Relaxed structures from a DFT study of interstitial Be at the threading edge (a-type) dislocation in GaN (P63mc)

They can include metastable forms and reference structures, such as a clean host or a free molecule. Learned potentials proposed many of the starting structures, and made any amorphous part.

The defect in the dipole's cell (BeGa340N340), relaxed in r2SCAN:
681
Lattice="27.1075 0 -0.0001 1.6682 27.6389 -0.0003 0 0 10.3674" pbc="T T T"
Ga 16.181 0.211 0.006
Ga 12.769 0.424 0.009
Ga 5.986 0.725 0
Ga 9.354 0.651 0.006
Ga 14.551 3.002 0.002
Ga 11.151 3.213 0.003
Ga 7.688 3.451 0
Ga 18.019 8.404 -0.001
Ga 14.918 8.495 0.004
Ga 11.885 8.68 0.005
Ga 16.539 11.24 0.005
Ga 13.533 11.421 0.005
Ga 10.591 11.708 -0.001
Ga 18.074 13.976 0.004
Ga 15.079 14.159 0.01
Ga 12.115 14.418 0.007
Ga 9.103 14.602 0.001
Ga 19.572 16.704 0.001
Ga 16.608 16.871 0.025
Ga 13.65 17.147 0.017
Ga 10.634 17.33 0.01
Ga 7.567 17.407 0.001
Ga 18.109 19.593 0.012
Ga 15.241 19.869 0.04
Ga 12.224 20.061 0.021
Ga 9.135 20.158 0.009
Ga 17.289 22.375 0.017
Ga 14.043 22.735 0.031
Ga 7.612 22.919 0.002
Ga 10.832 22.87 0.013
Ga 19.528 25.024 0.012
Ga 16.034 25.264 0.027
Ga 12.628 25.514 0.015
Ga 9.298 25.629 0.006
N 20.964 19.581 1.843
N 21.738 22.456 1.833
N 26.097 5.779 1.949
N 18.017 8.41 1.948
N 21.148 8.403 1.943
N 24.28 8.484 1.938
N 27.38 8.642 1.934
N 11.883 8.703 1.947
N 3.28 8.863 1.922
N 9.039 9.092 1.906
N 6.101 9.227 1.882
N 19.595 11.183 1.938
N 22.657 11.227 1.93
N 16.546 11.257 1.945
N 13.547 11.448 1.947
N 25.693 11.38 1.928
N 1.583 11.594 1.926
N 10.617 11.741 1.933
N 4.526 11.86 1.914
N 7.594 11.921 1.92
N 18.081 13.991 1.937
N 21.108 13.968 1.919
N 24.115 14.12 1.917
N 27.102 14.338 1.922
N 12.14 14.448 1.946
N 2.982 14.553 1.924
N 9.118 14.622 1.937
N 6.04 14.655 1.929
N 19.579 16.693 1.918
N 22.56 16.836 1.899
N 25.526 17.084 1.911
N 1.426 17.274 1.923
N 4.486 17.392 1.933
N 7.575 17.418 1.941
N 18.184 19.595 1.916
N 23.879 19.821 1.886
N 26.903 19.984 1.914
N 2.889 20.111 1.931
N 6.016 20.174 1.943
N 24.993 22.61 1.932
N 28.249 22.765 1.935
N 4.385 22.873 1.946
N 26.418 25.348 1.943
N 2.663 25.499 1.949
N 19.535 0.149 1.963
N 16.185 0.185 1.977
N 22.938 0.28 1.954
N 12.773 0.394 1.976
N 26.327 0.429 1.952
N 2.606 0.588 1.958
N 9.358 0.626 1.976
N 5.989 0.703 1.97
N 17.878 2.889 1.962
N 21.19 2.9 1.957
N 14.553 2.977 1.969
N 24.544 3.012 1.952
N 0.812 3.157 1.954
N 11.153 3.183 1.973
N 4.228 3.333 1.963
N 7.692 3.438 1.981
N 19.545 5.623 1.954
N 16.291 5.662 1.961
N 22.805 5.663 1.95
N 13.001 5.789 1.968
N 2.322 5.945 1.953
N 9.609 6.051 1.978
N 5.745 6.223 1.965
N 14.915 8.509 1.951
N 15.1 14.191 1.95
N 16.631 16.916 1.96
N 13.673 17.178 1.958
N 10.649 17.349 1.95
N 15.285 19.899 1.982
N 12.244 20.073 1.964
N 9.145 20.163 1.953
N 17.375 22.465 1.968
N 14.084 22.721 1.989
N 7.618 22.91 1.957
N 10.846 22.86 1.969
N 19.521 24.997 1.988
N 16.039 25.244 1.992
N 23.025 25.195 1.955
N 12.634 25.486 1.978
N 5.992 25.607 1.958
N 9.302 25.608 1.968
Ga 19.63 18.501 2.53
Ga 22.462 18.693 2.482
Ga 25.433 18.928 2.549
Ga 23.346 21.624 2.465
Ga 26.66 21.804 2.549
Ga 21.355 24.161 2.531
Ga 16.203 2.045 2.594
Ga 19.533 2.004 2.587
Ga 22.893 2.113 2.583
Ga 12.816 2.242 2.6
Ga 26.265 2.259 2.584
Ga 2.554 2.426 2.589
Ga 9.385 2.481 2.603
Ga 5.973 2.562 2.597
Ga 17.909 4.735 2.591
Ga 21.182 4.744 2.586
Ga 14.62 4.823 2.595
Ga 24.48 4.846 2.583
Ga 0.699 4.987 2.583
Ga 11.257 5.021 2.603
Ga 4.105 5.172 2.588
Ga 7.749 5.291 2.641
Ga 16.432 7.503 2.596
Ga 19.579 7.464 2.59
Ga 22.738 7.504 2.585
Ga 13.322 7.62 2.6
Ga 25.888 7.613 2.583
Ga 1.876 7.76 2.583
Ga 10.287 7.828 2.603
Ga 4.859 7.965 2.584
Ga 18.05 10.245 2.594
Ga 21.139 10.239 2.586
Ga 14.989 10.347 2.599
Ga 24.221 10.321 2.581
Ga 11.983 10.546 2.597
Ga 27.263 10.481 2.58
Ga 3.148 10.693 2.579
Ga 9.058 10.898 2.594
Ga 6.069 11 2.583
Ga 19.592 13.007 2.586
Ga 16.54 13.084 2.599
Ga 22.652 13.055 2.574
Ga 25.671 13.218 2.572
Ga 13.544 13.287 2.6
Ga 1.554 13.431 2.575
Ga 10.582 13.559 2.597
Ga 4.533 13.663 2.584
Ga 7.57 13.718 2.591
Ga 18.059 15.801 2.599
Ga 21.112 15.781 2.563
Ga 15.076 16.021 2.609
Ga 24.108 15.954 2.554
Ga 27.085 16.179 2.567
Ga 12.112 16.277 2.604
Ga 2.984 16.375 2.579
Ga 9.094 16.439 2.597
Ga 6.034 16.471 2.588
Ga 16.655 18.726 2.641
Ga 13.706 19.011 2.619
Ga 1.373 19.105 2.569
Ga 4.466 19.219 2.582
Ga 7.575 19.245 2.593
Ga 10.668 19.177 2.605
Ga 15.614 21.707 2.64
Ga 2.789 21.939 2.573
Ga 12.416 21.897 2.613
Ga 6.007 22.005 2.586
Ga 9.213 21.993 2.598
Ga 17.707 24.288 2.611
Ga 24.767 24.428 2.552
Ga 14.269 24.549 2.615
Ga 28.131 24.59 2.57
Ga 4.349 24.707 2.582
Ga 7.642 24.745 2.592
Ga 10.934 24.694 2.602
Ga 19.532 26.887 2.589
Ga 22.94 27.015 2.574
Ga 16.104 27.096 2.602
Ga 26.336 27.174 2.577
Ga 2.614 27.33 2.582
Ga 12.686 27.329 2.603
Ga 5.984 27.45 2.589
Ga 9.323 27.454 2.597
Ga 7.527 8.397 2.718
Ga 18.639 21.235 2.738
N 22.539 18.615 4.437
N 22.892 2.14 4.545
N 26.263 2.29 4.544
N 21.183 4.76 4.544
N 24.475 4.864 4.54
N 0.69 5.008 4.541
N 16.437 7.5 4.542
N 19.579 7.464 4.538
N 22.735 7.505 4.532
N 13.335 7.611 4.541
N 25.876 7.609 4.527
N 1.85 7.747 4.52
N 10.309 7.805 4.533
N 4.816 7.938 4.509
N 7.511 8.113 4.522
N 18.046 10.235 4.536
N 21.139 10.229 4.528
N 14.981 10.331 4.54
N 24.224 10.307 4.523
N 11.971 10.525 4.537
N 27.267 10.461 4.52
N 3.153 10.675 4.516
N 9.039 10.849 4.516
N 6.078 10.965 4.498
N 19.587 12.992 4.525
N 22.66 13.035 4.514
N 16.526 13.067 4.537
N 25.687 13.193 4.513
N 13.528 13.267 4.541
N 1.569 13.409 4.517
N 10.565 13.533 4.531
N 4.546 13.641 4.514
N 7.567 13.696 4.519
N 18.043 15.781 4.529
N 21.113 15.753 4.499
N 24.134 15.918 4.494
N 15.071 16.01 4.548
N 27.103 16.154 4.51
N 12.104 16.257 4.544
N 2.998 16.357 4.518
N 9.09 16.423 4.534
N 6.04 16.456 4.526
N 19.556 18.453 4.48
N 25.452 18.9 4.496
N 1.383 19.091 4.516
N 4.473 19.21 4.528
N 7.581 19.237 4.539
N 10.676 19.166 4.549
N 23.416 21.599 4.471
N 26.67 21.802 4.514
N 2.792 21.943 4.531
N 6.012 22.009 4.542
N 21.334 24.234 4.533
N 24.769 24.457 4.527
N 28.132 24.613 4.535
N 4.352 24.725 4.544
N 22.935 27.051 4.545
N 26.336 27.208 4.54
N 2.615 27.36 4.545
N 19.535 2.026 4.553
N 16.2 2.068 4.562
N 12.812 2.272 4.565
N 2.554 2.457 4.552
N 9.381 2.505 4.572
N 5.975 2.583 4.566
N 17.911 4.748 4.55
N 14.623 4.84 4.556
N 11.257 5.047 4.565
N 4.099 5.196 4.552
N 7.725 5.308 4.592
N 16.697 18.738 4.576
N 13.725 18.998 4.561
N 18.859 21.33 4.588
N 15.679 21.723 4.604
N 12.437 21.899 4.569
N 9.223 21.995 4.554
N 17.706 24.306 4.597
N 14.278 24.568 4.579
N 10.94 24.709 4.565
N 7.647 24.76 4.553
N 19.527 26.911 4.567
N 16.099 27.126 4.571
N 12.685 27.355 4.569
N 5.987 27.473 4.554
N 9.324 27.475 4.563
Ga 22.582 16.793 5.14
Ga 23.872 19.79 5.133
Ga 25.007 22.626 5.129
Ga 16.183 0.213 5.188
Ga 19.538 0.175 5.18
Ga 22.939 0.307 5.176
Ga 12.769 0.429 5.193
Ga 26.326 0.461 5.174
Ga 2.606 0.619 5.178
Ga 9.355 0.649 5.19
Ga 5.987 0.723 5.184
Ga 17.88 2.908 5.182
Ga 21.194 2.922 5.176
Ga 14.552 3.002 5.186
Ga 24.543 3.037 5.174
Ga 0.809 3.187 5.174
Ga 11.15 3.215 5.187
Ga 4.227 3.369 5.176
Ga 7.688 3.451 5.184
Ga 19.549 5.632 5.178
Ga 16.297 5.67 5.182
Ga 22.805 5.675 5.173
Ga 13.007 5.799 5.181
Ga 26.091 5.791 5.169
Ga 2.315 5.957 5.162
Ga 9.604 6.068 5.175
Ga 5.76 6.269 5.16
Ga 18.019 8.404 5.183
Ga 21.149 8.399 5.177
Ga 14.918 8.496 5.188
Ga 24.279 8.477 5.172
Ga 27.373 8.627 5.171
Ga 11.886 8.682 5.189
Ga 3.266 8.841 5.169
Ga 8.997 9.035 5.173
Ga 6.112 9.177 5.155
Ga 16.54 11.242 5.189
Ga 19.595 11.171 5.181
Ga 22.663 11.213 5.173
Ga 13.536 11.427 5.189
Ga 25.701 11.361 5.169
Ga 1.588 11.573 5.168
Ga 10.592 11.71 5.183
Ga 4.538 11.834 5.17
Ga 7.586 11.896 5.176
Ga 21.116 13.949 5.171
Ga 18.076 13.973 5.19
Ga 24.13 14.095 5.162
Ga 15.087 14.173 5.194
Ga 27.115 14.316 5.163
Ga 12.119 14.423 5.191
Ga 2.995 14.533 5.171
Ga 6.041 14.639 5.178
Ga 9.106 14.603 5.185
Ga 19.586 16.669 5.171
Ga 16.633 16.904 5.203
Ga 25.538 17.061 5.153
Ga 13.664 17.156 5.204
Ga 1.435 17.256 5.167
Ga 10.642 17.332 5.195
Ga 4.49 17.38 5.176
Ga 7.572 17.407 5.185
Ga 21.011 19.308 5.212
Ga 15.31 19.888 5.219
Ga 26.9 19.972 5.158
Ga 2.888 20.106 5.171
Ga 12.255 20.061 5.205
Ga 6.018 20.171 5.181
Ga 9.149 20.157 5.192
Ga 21.904 22.542 5.201
Ga 14.108 22.729 5.205
Ga 28.246 22.778 5.162
Ga 4.385 22.884 5.175
Ga 7.621 22.918 5.185
Ga 10.855 22.867 5.196
Ga 19.515 25.032 5.193
Ga 23.035 25.226 5.165
Ga 16.042 25.28 5.205
Ga 26.418 25.377 5.167
Ga 2.663 25.524 5.173
Ga 12.636 25.51 5.199
Ga 5.993 25.627 5.18
Ga 9.303 25.626 5.189
Ga 18.259 19.638 5.272
Ga 17.47 22.467 5.281
N 21.028 19.6 7.04
N 19.538 0.14 7.149
N 22.932 0.267 7.138
N 26.328 0.43 7.135
N 2.607 0.589 7.141
N 17.879 2.886 7.146
N 21.189 2.897 7.14
N 24.541 3.007 7.136
N 0.812 3.157 7.138
N 4.229 3.333 7.146
N 19.545 5.622 7.138
N 16.292 5.662 7.144
N 22.804 5.663 7.134
N 26.096 5.778 7.133
N 2.321 5.945 7.136
N 5.745 6.223 7.149
N 18.017 8.412 7.132
N 21.148 8.404 7.127
N 14.916 8.51 7.135
N 24.28 8.484 7.122
N 27.38 8.642 7.118
N 11.884 8.703 7.131
N 3.28 8.863 7.105
N 9.039 9.092 7.089
N 6.101 9.227 7.065
N 19.596 11.187 7.121
N 22.657 11.23 7.114
N 16.549 11.263 7.129
N 13.549 11.449 7.13
N 25.693 11.381 7.112
N 1.583 11.593 7.109
N 10.617 11.741 7.117
N 4.526 11.86 7.098
N 7.594 11.92 7.103
N 18.09 14.006 7.122
N 21.109 13.976 7.104
N 24.114 14.122 7.101
N 15.103 14.194 7.132
N 27.102 14.336 7.105
N 12.141 14.448 7.13
N 2.982 14.552 7.108
N 9.119 14.621 7.121
N 6.04 14.655 7.113
N 19.6 16.733 7.093
N 22.561 16.843 7.072
N 16.641 16.918 7.134
N 25.529 17.078 7.093
N 13.677 17.178 7.143
N 1.427 17.273 7.107
N 10.652 17.348 7.134
N 4.487 17.392 7.116
N 7.576 17.418 7.125
N 23.905 19.81 7.067
N 26.916 19.987 7.098
N 2.895 20.112 7.115
N 12.246 20.073 7.146
N 6.019 20.174 7.126
N 9.147 20.163 7.136
N 21.813 22.381 7.069
N 25.051 22.631 7.083
N 28.267 22.77 7.114
N 4.391 22.875 7.128
N 7.62 22.91 7.139
N 10.846 22.86 7.15
N 23.017 25.16 7.127
N 26.424 25.352 7.125
N 2.667 25.501 7.132
N 5.994 25.608 7.142
N 16.188 0.179 7.158
N 12.774 0.394 7.161
N 9.358 0.626 7.159
N 5.99 0.703 7.153
N 14.554 2.976 7.153
N 11.154 3.183 7.157
N 7.692 3.438 7.165
N 13.002 5.789 7.152
N 9.61 6.052 7.162
N 18.217 19.659 7.22
N 15.288 19.898 7.155
N 14.082 22.722 7.159
N 19.53 24.98 7.166
N 16.041 25.244 7.175
N 12.635 25.486 7.162
N 9.303 25.608 7.152
N 17.408 22.445 7.271
Ga 24.111 15.949 7.748
Ga 22.541 18.65 7.74
Ga 25.466 18.913 7.743
Be 21.061 21.09 7.734
Ga 23.567 21.613 7.746
Ga 26.705 21.807 7.747
Ga 16.204 2.042 7.778
Ga 19.534 2 7.772
Ga 22.89 2.106 7.769
Ga 12.816 2.241 7.784
Ga 26.265 2.259 7.769
Ga 2.555 2.427 7.773
Ga 9.386 2.481 7.787
Ga 5.974 2.562 7.78
Ga 17.909 4.733 7.775
Ga 21.182 4.743 7.77
Ga 14.621 4.822 7.779
Ga 24.478 4.843 7.767
Ga 0.699 4.987 7.767
Ga 11.258 5.021 7.786
Ga 4.105 5.172 7.772
Ga 7.75 5.291 7.824
Ga 16.432 7.503 7.779
Ga 19.579 7.464 7.774
Ga 22.738 7.504 7.769
Ga 13.323 7.621 7.783
Ga 25.887 7.612 7.767
Ga 1.876 7.76 7.767
Ga 10.288 7.828 7.787
Ga 4.859 7.965 7.768
Ga 18.051 10.247 7.778
Ga 21.139 10.239 7.77
Ga 14.991 10.35 7.782
Ga 24.22 10.322 7.766
Ga 11.984 10.547 7.78
Ga 27.263 10.481 7.764
Ga 3.148 10.693 7.762
Ga 9.058 10.898 7.778
Ga 6.069 11 7.767
Ga 19.594 13.01 7.772
Ga 16.546 13.091 7.782
Ga 22.651 13.057 7.761
Ga 25.67 13.218 7.758
Ga 13.547 13.288 7.782
Ga 1.554 13.43 7.759
Ga 10.583 13.559 7.781
Ga 4.534 13.663 7.768
Ga 7.571 13.717 7.775
Ga 18.072 15.819 7.783
Ga 21.112 15.786 7.758
Ga 15.084 16.024 7.791
Ga 27.089 16.174 7.753
Ga 12.115 16.276 7.788
Ga 2.985 16.374 7.763
Ga 9.095 16.439 7.781
Ga 6.035 16.47 7.772
Ga 19.61 18.513 7.781
Ga 16.659 18.729 7.806
Ga 13.71 19.013 7.799
Ga 1.384 19.103 7.757
Ga 4.47 19.218 7.767
Ga 7.577 19.244 7.777
Ga 10.669 19.177 7.787
Ga 15.607 21.707 7.804
Ga 2.801 21.94 7.759
Ga 12.416 21.898 7.79
Ga 6.01 22.005 7.769
Ga 9.214 21.993 7.779
Ga 21.352 24.188 7.763
Ga 17.7 24.281 7.818
Ga 24.786 24.439 7.751
Ga 14.269 24.546 7.795
Ga 28.139 24.593 7.757
Ga 4.351 24.708 7.766
Ga 7.643 24.746 7.775
Ga 10.934 24.694 7.784
Ga 19.531 26.881 7.776
Ga 22.936 26.998 7.768
Ga 16.104 27.092 7.786
Ga 26.34 27.177 7.764
Ga 2.616 27.332 7.767
Ga 12.686 27.329 7.786
Ga 5.984 27.451 7.772
Ga 9.323 27.454 7.78
Ga 7.527 8.397 7.901
Ga 18.559 21.233 8.393
N 20.491 21.226 9.237
N 22.465 18.647 9.649
N 19.533 2.022 9.737
N 16.197 2.065 9.745
N 22.891 2.137 9.729
N 12.813 2.268 9.749
N 26.263 2.29 9.728
N 2.554 2.457 9.736
N 17.911 4.746 9.734
N 14.623 4.839 9.74
N 21.183 4.758 9.728
N 24.475 4.864 9.724
N 0.689 5.009 9.725
N 11.258 5.046 9.749
N 4.098 5.197 9.736
N 16.437 7.499 9.725
N 19.58 7.464 9.722
N 22.735 7.505 9.716
N 13.334 7.61 9.724
N 25.875 7.61 9.71
N 1.849 7.747 9.704
N 10.308 7.803 9.717
N 4.815 7.938 9.693
N 7.51 8.112 9.706
N 18.046 10.234 9.719
N 21.138 10.23 9.712
N 14.981 10.329 9.723
N 24.222 10.31 9.707
N 11.969 10.522 9.721
N 27.264 10.464 9.704
N 3.151 10.676 9.7
N 9.037 10.848 9.7
N 6.077 10.965 9.681
N 19.586 12.994 9.709
N 22.653 13.043 9.698
N 16.524 13.065 9.72
N 25.678 13.2 9.698
N 13.521 13.258 9.723
N 1.565 13.41 9.701
N 10.56 13.53 9.714
N 4.543 13.641 9.698
N 7.564 13.694 9.703
N 18.038 15.782 9.712
N 21.094 15.773 9.685
N 24.103 15.937 9.683
N 15.05 15.988 9.729
N 12.09 16.25 9.727
N 27.092 16.155 9.695
N 2.992 16.357 9.702
N 9.083 16.42 9.718
N 6.035 16.456 9.709
N 19.501 18.475 9.683
N 16.577 18.679 9.734
N 25.436 18.898 9.682
N 13.674 18.986 9.741
N 1.374 19.092 9.702
N 4.466 19.21 9.712
N 7.571 19.236 9.722
N 10.654 19.162 9.731
N 23.463 21.614 9.682
N 26.673 21.81 9.705
N 2.792 21.944 9.716
N 12.396 21.898 9.749
N 6.007 22.009 9.726
N 9.208 21.995 9.736
N 21.324 24.279 9.711
N 24.768 24.458 9.714
N 28.132 24.614 9.719
N 4.351 24.725 9.728
N 10.934 24.711 9.748
N 7.644 24.761 9.737
N 22.936 27.038 9.731
N 26.336 27.208 9.725
N 2.615 27.361 9.729
N 5.986 27.474 9.738
N 9.322 27.477 9.746
N 9.381 2.506 9.755
N 5.975 2.584 9.75
N 7.726 5.308 9.776
N 15.537 21.697 9.768
N 17.705 24.245 9.79
N 14.265 24.566 9.763
N 19.512 26.907 9.751
N 16.101 27.11 9.756
N 12.682 27.357 9.752
Ga 2.314 5.957 10.346
Ga 5.76 6.269 10.344
Ga 6.111 9.177 10.338
Ga 24.119 14.111 10.346
Ga 27.11 14.317 10.348
Ga 22.544 16.846 10.339
Ga 25.523 17.063 10.339
Ga 20.908 19.597 10.32
Ga 23.839 19.797 10.323
Ga 26.885 19.975 10.343
Ga 21.638 22.411 10.3
Ga 19.539 0.166 10.36
Ga 22.933 0.3 10.358
Ga 26.325 0.461 10.359
Ga 2.605 0.619 10.362
Ga 17.88 2.905 10.365
Ga 21.193 2.919 10.36
Ga 24.541 3.035 10.357
Ga 0.809 3.187 10.358
Ga 4.227 3.369 10.36
Ga 19.549 5.631 10.361
Ga 16.297 5.669 10.365
Ga 22.804 5.674 10.356
Ga 13.008 5.799 10.364
Ga 26.09 5.791 10.352
Ga 9.604 6.066 10.359
Ga 21.149 8.4 10.36
Ga 24.278 8.479 10.356
Ga 27.371 8.629 10.355
Ga 3.265 8.842 10.353
Ga 8.996 9.033 10.356
Ga 19.595 11.173 10.365
Ga 22.66 11.219 10.356
Ga 25.698 11.366 10.352
Ga 1.586 11.573 10.352
Ga 4.536 11.834 10.354
Ga 7.585 11.895 10.36
Ga 21.109 13.965 10.354
Ga 2.991 14.533 10.355
Ga 6.039 14.639 10.361
Ga 1.427 17.257 10.351
Ga 4.485 17.38 10.36
Ga 2.881 20.106 10.355
Ga 6.011 20.171 10.365
Ga 24.982 22.624 10.351
Ga 28.243 22.777 10.35
Ga 4.382 22.885 10.36
Ga 23.003 25.189 10.361
Ga 26.411 25.374 10.352
Ga 2.661 25.524 10.357
Ga 5.99 25.628 10.364
